First-principles data

## B33 HfPt (Cmcm), r2SCAN structure, axes a < c < b
r2SCAN+SOC + Boltzmann transport with a constant mean free path results
remark: the same calculation in r2SCAN missed its lab check; the lattice has imaginary phonons at 295 K in one or more functionals
ordinary RH (B ∥ a, B → 0, 295 K): -3.13 ×10⁻¹⁰ m³/C
weak-field ordinary Hall coefficient at 295 K with the magnetic field along the b axis: -0.352 ×10⁻¹⁰ m³/C
ordinary Hall coefficient R0 in the low-field limit (T = 295 K, H ∥ c, negative for electrons): 1.06 ×10⁻¹⁰ m³/C
ordinary RH at 295 K (low-field limit, directional average, negative if electron-like): -0.806 ×10⁻¹⁰ m³/C

## Σ3 (110) twist grain boundary in fluorite CoSi2
r²SCAN results
remark: not checked against measurements; may include another fault beside the boundary; a lower structure may exist
work of separation (W_sep): 3.14 J/m^2

## amorphous InGaZnO4 of low density (5.53 g/cm³), H atom (neighbours Zn at 1.62 Å (which has 3 O), Zn at 1.69 Å (3 O); nearest O at 2.75 and 2.84 Å) at an O vacancy holding one H (charge 0; as H on metal; the missing O was bonded to 1 In and 2 Zn; nearest metals Zn at 1.3 Å, Zn at 2.1 Å, In at 2.1 Å, Ga at 3.1 Å and Zn at 3.7 Å)
r²SCAN results
remark: not checked against measurements; a learned potential made the glass; it may ionize in a larger cell; this form is never the stable one in HSE06
isotropic part of the ¹H hyperfine tensor: 101 MHz
principal hyperfine parameter Aii of ¹H (smallest in magnitude): 99.0 MHz
¹H hyperfine coupling tensor principal component (intermediate in magnitude): 99.0 MHz
¹H hyperfine coupling tensor principal component (largest in magnitude): 105 MHz

## the reaction CH3C* → CH2C* + H* on Al-terminated Al3Ti(110)
optB88-vdW//rev-vdW-DF2 results
remark: the same calculation in rev-vdW-DF2 missed its lab check
activation energy (Ea) relative to the adsorbed reactant state: 0.70 eV

## L12 ScPd3 (Pm-3m), r2SCAN structure
HSE06 + Boltzmann transport with a constant mean free path results
remark: the same calculation in r2SCAN missed its lab check
295 K Hall concentration (unsigned, from the mean Hall coefficient): 4.57 ×10²² cm⁻³
295 K Hall mobility per nm of MFP: 0.913 cm²/Vs

## gas-phase reaction AlCl2(hfac) → AlCl2 + hfac, hfac: hexafluoroacetylacetonato
PBE0-D3(BJ) results
remark: not checked against measurements
bond strength as the dissociation enthalpy at T = 298 K: 558.2 kJ mol⁻¹
entropy of reaction at 298 K and 1 bar: 221 J/(mol K)

## alpha-quartz silicon(IV) oxide, Cd at the Si position, total spin moment of 1 μB in the +1 charge state and 0 μB in the 0 charge state
DD-r2SCAN results
remark: it has rearranged away from the named sites; the same atoms are lower as another defect
(+/0) thermodynamic transition level above the valence band edge: 3.22 eV
donor ionization energy (+/0): 7.36 eV

## Lu-doped layered hexagonal AlN (8.33% of cation sites, layers held flat), in-plane lattice fixed to that of wurtzite (0001) at -1% biaxial strain, one Al44Lu4N48 special quasirandom structure
DFT-LDA results
remark: not checked against measurements
energy relative to the wz film: 450.8 meV per formula unit

## solid Al(NMe3)2Cl2H, orthorhombic molecular crystal, Pnma (No. 62), Z = 4
r2SCAN-D4//rev-vdW-DF2 results
remark: the same calculation in rev-vdW-DF2 missed its lab check on differences between like compounds
sublimation energy excluding zero-point and thermal contributions: 88.9 kJ mol⁻¹
ΔH_sub(298 K) estimated as ΔE_static − 2RT: 83.9 kJ mol⁻¹
van der Waals (D4) contribution to the static-lattice sublimation energy: 50.5 kJ mol⁻¹

## clean Mo(110), reaction MoO2Cl2 → MoOCl2* + O* at a full inhibitor layer of acetylacetone (enol) (bound by Hacac → C5H7O2* + ½ H2; 3.3 per nm²), lateral cell area 1.54 nm², under 10 Pa of gas
transition-state theory on optB88-vdW//r2SCAN+rVV10 results
remark: not checked against measurements; from a constrained structure, not a true saddle; the inhibitors move aside, over an unknown barrier; the top may be a constrained point on the way into the layer; with estimated vibrations
log10 of the back-reaction rate constant in s⁻¹ at 400 °C: 0.9

## *SiBr2 → *SiBr + *Br on t-WSi2(112) (tetragonal phase, Si-terminated)
optB88-vdW//rev-vdW-DF2 results
remark: the same calculation in rev-vdW-DF2 missed its lab check
activation energy (Ea) relative to the adsorbed reactant state: 0.18 eV
ETS − E(gas-phase reactant): -2.07 eV

## an isolated pair of neutral Sr and Pt atoms, lowest electronic state found, relative to the separate atoms
scalar-relativistic Hartree-Fock results
remark: not checked against measurements; lacks spin-orbit coupling, which matters here
interatomic potential at 1.1 Å: 150.9 eV
interatomic potential at 1.2 Å: 95.34 eV
interatomic potential at 1.3 Å: 60.62 eV
interatomic potential at 1.4 Å: 38.56 eV
interatomic potential at 1.5 Å: 24.36 eV
interatomic potential at 1.6 Å: 15.23 eV

## 2D MoS2 (one monolayer thick) after uptake of 5.7 F atoms per nm², removal of one surface atom as S2F(g), 1.40 nm² surface cell
RPBE//r2SCAN+rVV10 results
remark: not checked against measurements; a rebuilt layer, which a real surface needn't reach; an upper bound; its electronic state is in doubt
minimum removal energy over the sites sampled, any ligands coming from the surface: -0.50 eV

## ordered PbZr0.5Ti0.5O3 (R3m), Ta interstitial
r²SCAN results
remark: the guest may have taken a host atom's site; this charge state isn't settled
shortest Ta–O separation, defect charge +5: 1.92 Å
shortest Ta–O separation, defect charge +4: 1.92 Å
shortest Ta–O separation, defect charge +3: 1.92 Å

## rutile TiO2 with 1 Al for Ti and 1 Ta for Ti in 8 formula units, lowest arrangement found, (101) film clamped to the lattice of IrO2, space group P1, the ideal rutile cell's axes
GGA-PBEsol results
remark: not checked against measurements; for one orientation of the dopants
lattice parameter along the a axis: 4.634 Å
b-axis length: 4.472 Å
lattice constant c: 2.959 Å
V per formula unit: 30.66 Å^3
max(abs(α − 90°), abs(β − 90°), abs(γ − 90°)): 0.5 degrees

## O3/a-Si3N4 (4.3 NH2 nm⁻², 4.3 NH nm⁻²), associative (non-dissociative) adsorption at 0.86 nm⁻²
r2SCAN+rVV10 results
remark: one small patch, and a learned potential made the glass; the surface is metastable, as it has a lower form; at best metastable, as a reacted form is lower in r2SCAN+rVV10
shortest adsorbate–surface O–Si distance: 1.79 Å
shortest adsorbate–surface O–N distance: 1.43 Å
largest change in O-O bond length on adsorption: 0.272 Å

## first transition state in the aqueous cleavage of the Si-O bond of SiH-O at a corner of the cage Si4O6, whose other corners bear H (a cluster model of hydrogen silsesquioxane) by water (helped by H3PO4), 3 further explicit waters, etchant at 1 mol/L, associative path; at this point: Si-O forms
ωB97M-V/SMD//B3LYP-D4 results
Wiberg bond index of the Si–O bond to the leaving group: 0.66
IAO charge on the central Si atom: 1.59 e
IAO-derived partial atomic charge on the O being displaced: -1.00 e
WBI(Si–O, forming): 0.22

## clean W(110), ordered monolayer of the amine C18H39N (R-NH2 → RNH2*, R = octadecyl), 4.72 × 10¹⁴ molecules/cm², 1 per cell
BEEF-vdW on rev-vdW-DF2 geometries results
remark: not checked against measurements
average reaction energy per adsorbate (uncoated surface and gas as reference, negative = favourable): -2.06 eV
bare-substrate work function: 5.07 eV

## a-In–Ga–Zn–O with cation ratio In:Ga:Zn = 1:3:2, O atom (bonded to 3 Ga; to 2 Ga and 1 Zn without the defect; 1.64 Å from the defect) at an O vacancy (charge +2; the missing O was bonded to 3 Ga; nearest metals Ga at 1.7 Å, Ga at 1.9 Å, Zn at 3.1 Å, Zn at 3.3 Å and Ga at 3.4 Å)
LAK on r2SCAN geometries results
remark: such values missed their lab check; a learned potential made the glass; includes a lasting rearrangement of the glass
¹⁷O quadrupolar coupling constant C_Q: 5.74 MHz

## hydroxylated monoclinic ZrO2(-111) with 4.5 bridging OH nm⁻², reaction O-H* + MoCl5 → O-MoCl4* + HCl at a full inhibitor layer of bis(dimethylamino)dimethylsilane (bound by SiMe2(NMe2)2 + H* → SiC4H12N* + C2H7N; 2.3 per nm²), lateral cell area 1.33 nm², under 10 Pa of gas
transition-state theory on rev-vdW-DF2//r2SCAN+rVV10 results
remark: not checked against measurements; a structure isn't fully relaxed; from a constrained structure, not a true saddle; the reference layer relaxed to a lower form; with estimated vibrations
Arrhenius activation energy for reaction from the adsorbed state (400 °C): 3.41 eV
log10 of the rate constant from the adsorbed state in s⁻¹ at 400 °C: -13.2
log10 of the reaction probability at 400 °C: -27.9

## 4H-carborundum, S at the Si position, polytype 4H, defect charge 0, Si position with 4-fold C coordination at 1.88-1.89 Å
r²SCAN results
remark: such values missed their lab check
initial-state Si 2p core-level binding-energy shift relative to the perfect crystal (single atom 3.3 Å from the defect center, lower value of the 2 inequivalent sites at that distance): -0.68 eV
silicon 2p initial-state chemical shift in binding energy, referenced to the perfect lattice and averaged over the 2 atoms in the higher-valued of 2 distinct sets lying 3.3 Å from the centre of the defect: -0.56 eV
C 1s initial-state CLS (binding-energy scale, perfect-crystal reference) of one atom at a distance of 5.0 Å from the defect centre: -0.37 eV

## wurtzite AlN (P63mc), interstitial Zn, neutral, 1e20 defects/cm³
r2SCAN + T-matrix and Boltzmann transport results
remark: this method missed its lab check
κ_lat perpendicular to c at 300 K: 118 W/mK
κL ∥ c at 300 K: 106 W/mK

## C54 TiSi2 (Fddd), interstitial B, in the lowest form on its migration path
r²SCAN results
remark: not checked against measurements
lowest eigenvalue of the elastic dipole tensor (positive for lattice expansion): 0.9 eV
middle principal value of the elastic dipole tensor Pij (positive = expands the crystal): 5.5 eV
P1 (elastic dipole principal values ordered P1 ≥ P2 ≥ P3, positive for dilatation of the crystal): 6.7 eV

## one Co atom on free-standing monolayer graphene with a single C vacancy at 4% biaxial stretching
r2SCAN+rVV10 results
remark: not checked against measurements; leaving the opening costs more
through-sheet diffusion barrier from where the atom lands: 1.56 eV